Simulation summary

Experimentally, Cs1 Ho1 S4 Si1 (orthorhombic) has a density of 4.053 g/cm³ (X-ray density).
Task: estimate the r2SCAN+rVV10 result for Cs1 Ho1 S4 Si1 (P212121, orthorhombic).
Answer: shear modulus 15.4 GPa, Young's modulus 39.4 GPa, Poisson ratio 0.28, density 4.12 g/cm³, hydrostatic bulk modulus 28.7 GPa and universal anisotropy index 1.4